Simulation summary

When Na2Mn2O3 in P43212, no. 96 is calculated with r²SCAN+U, the single-crystal elastic constant C11 is 116 GPa, the single-crystal elastic constant C12 is 51.5 GPa, the single-crystal elastic constant C13 is 56.3 GPa, the single-crystal elastic constant C33 is 97.0 GPa, the single-crystal elastic constant C44 is 32.4 GPa and the single-crystal elastic constant C66 is 16.1 GPa.

We ran r²SCAN+U on SrV4O10 in P-1, no. 2 and found that its band-gap shift per unit pressure is -23.5 meV/GPa, its theoretical volume deformation potential of the band gap aV is 2.05 eV, its theoretical rate of change of the minimum vertical gap with the natural logarithm of volume is 1.91 eV, its fractional change in magnetic moment per fractional change in volume is -0.02 and its bulk modulus under hydrostatic loading is 87.3 GPa.

When Ru5RhGa6 in Immm, no. 71 is calculated with r2SCAN, the bulk modulus under hydrostatic loading is 223 GPa.

We ran r2SCAN on Hf3ZrAu2 in P4mm and found that its interband imaginary permittivity ε″ at 3 eV is 19 and its interband imaginary permittivity ε″ at 5 eV is 7.6.